Simulation summary

- NaTmS<sub>2</sub> [R-3m]: r2SCAN rms displacement along one axis at 0 K (Na) 0.071 Å, rms displacement along one axis at 0 K (Tm) 0.034 Å, rms displacement along one axis at 0 K (S) 0.050 Å
- YbPdGa<sub>2</sub> [Cmcm]: r2SCAN rms displacement along one axis at 0 K (Yb) 0.037 Å, rms displacement along one axis at 0 K (Pd) 0.040 Å, rms displacement along one axis at 0 K (Ga) 0.045 Å
- CsAgCl2 [Cmcm]: r2SCAN+rVV10 rms displacement along one axis at 0 K (Cs) 0.051 Å, rms displacement along one axis at 0 K (Ag) 0.056 Å, rms displacement along one axis at 0 K (Cl) 0.065 Å
- Sr<sub>2</sub>ZnO<sub>3</sub> [Pnma]: r2SCAN rms displacement along one axis at 0 K (Sr) 0.039 Å, rms displacement along one axis at 0 K (Zn) 0.041 Å, rms displacement along one axis at 0 K (O) 0.059 Å
- FeInF<sub>6</sub> [R-3]: r2SCAN+U rms displacement along one axis at 0 K (Fe) 0.041 Å, rms displacement along one axis at 0 K (In) 0.036 Å, rms displacement along one axis at 0 K (F) 0.066 Å
- Li<sub>2</sub>PtF<sub>6</sub> [P4<sub>2</sub>/mnm]: r2SCAN rms displacement along one axis at 0 K (Li) 0.088 Å, rms displacement along one axis at 0 K (Pt) 0.030 Å, rms displacement along one axis at 0 K (F) 0.062 Å
- CoNi<sub>7</sub> [P-6m2]: r2SCAN rms displacement along one axis at 0 K (Co) 0.040 Å, rms displacement along one axis at 0 K (Ni) 0.041 Å
- Rb<sub>2</sub>Hg<sub>2</sub>PdBr<sub>8</sub> [C2/m]: r2SCAN+rVV10 rms displacement along one axis at 0 K (Rb) 0.058 Å, rms displacement along one axis at 0 K (Hg) 0.049 Å, rms displacement along one axis at 0 K (Pd) 0.043 Å, rms displacement along one axis at 0 K (Br) 0.056 Å
- NiCr<sub>3</sub>(SO<sub>4</sub>)<sub>6</sub> [R3]: r2SCAN+U rms displacement along one axis at 0 K (Ni) 0.042 Å, rms displacement along one axis at 0 K (Cr) 0.038 Å, rms displacement along one axis at 0 K (S) 0.040 Å, rms displacement along one axis at 0 K (O) 0.062 Å
- Ruddlesden-Popper K<sub>3</sub>Ni<sub>2</sub>F<sub>7</sub>: r2SCAN+U rms displacement along one axis at 0 K (K) 0.059 Å, rms displacement along one axis at 0 K (Ni) 0.039 Å, rms displacement along one axis at 0 K (F) 0.066 Å
- MgGa2SiAs4 [I-42m]: r2SCAN rms displacement along one axis at 0 K (Mg) 0.059 Å, rms displacement along one axis at 0 K (Ga) 0.044 Å, rms displacement along one axis at 0 K (Si) 0.048 Å, rms displacement along one axis at 0 K (As) 0.041 Å
- SrCo<sub>2</sub>Al<sub>9</sub> [P6/mmm]: r2SCAN rms displacement along one axis at 0 K (Sr) 0.050 Å, rms displacement along one axis at 0 K (Co) 0.037 Å, rms displacement along one axis at 0 K (Al) 0.052 Å